Computed values

rev-vdW-DF2 run on Si0.5Ge0.5(100), with OH on each dimer's Si and H on its Ge, on alternate sides of the row, band of the bend of GeH bonded to three Si (2 modes per cell) at the reacting site before the step O-H* + MoO2Cl2 → O-MoO2Cl* + HCl, 1.2 nm² cell (remark: one random arrangement of the alloy) finished: ω_harm (intensity-weighted mean) = 534 cm⁻¹